Formula & Space group & Method & Result \\
\hline
Cs2PdSe2 & Immm & PET-OMAD-S (machine-learned potential) & compression modulus 27 GPa \\
ordered Sn0.25Si0.25Ge0.5 & P3m1 & HISS & volume 24.4 Å^3/atom \\
Y2Ni8SnGe & Immm & HSEsol & DOS within ~0.4 eV of EF 0.456 states/eV per atom; mixing enthalpy with respect to Cmmm YNi4Sn and Cmmm YNi4Ge 5.175 meV atom⁻¹ \\
Hf4PbGeAs6 & I-42m & LDA & E_form -0.63 eV per atom \\